Calculated properties

| Compound | System | Method | Remark | Result |
|---|---|---|---|---|
| a-SiO2-coated a-InGaZnO4 | mean line of the regular Si atoms inside the amorphous SiO2 in a stack | PBEsol ΔSCF on HSE06 geometries | one small model of the interface | Si 2p peak position (binding energy, amorphous InGaZnO4 VBM at zero, calibrated to one experimental peak) 101.21 eV |
| Si4O5N2 on Si(001) | mean line of the regular Si atoms inside the amorphous Si4O5N2 in a stack | r2SCAN ΔSCF on HSE06 geometries | one small model of the interface; includes this model's interface dipole | Si 2p binding energy relative to the Si valence band maximum, calibrated to one measured line 103.06 eV |
| SiO2 on Si0.5Ge0.5(001) strained to Si | mean line of the regular Si atoms inside the Si0.5Ge0.5 in a stack | PBEsol ΔSCF on HSE06 geometries | one small model of the interface; the alloy is an ordered stand-in | Si 2p XPS binding energy from the valence-band edge of Si0.5Ge0.5, calibrated with one measured peak 100.07 eV |
| Si(001)–HfSiO4 interface | mean line of the regular Si atoms inside the Si in a stack | r2SCAN ΔSCF on HSE06 geometries | one small model of the interface | Si 2p binding energy relative to the Si valence band maximum, calibrated to one measured line 99.30 eV |